compound	space group	case	theory	net magnetization [Bohr magnetons per atom]
trigonal ordered VMoSe$_{0.5}$Te$_{3.5}$	P3m1, trigonal	at the lattice parameters of W$_2$Mo$_2$SeTe$_7$	rev-vdW-DF2	0.14
Mn4FeAl2O	P-3m1	-	TASK	2.07
monoclinic SnMnS$_3$	P2$_1$/m, monoclinic	-	DFT-LDA	0.53
tetragonal CaFeSb$_2$	P4/nmm, tetragonal	at a pressure of 2 GPa	r2SCAN meta-GGA	0.00
trigonal Co$_6$PtGe$_4$	P3m1, trigonal	-1.5% equibiaxial strain in (0001)	DFT-LDA	0.20
hexagonal Y$_3$Ni$_2$MnAl$_3$	P$\bar{6}$2m, hexagonal	parallel spins	GAM	0.40
UPd2Sn2	I4/mmm	-	DFT-LDA	0.00
tetragonal GdSH	P4/nmm, tetragonal	at a pressure of 2 GPa	DFT (PBEsol)	2.34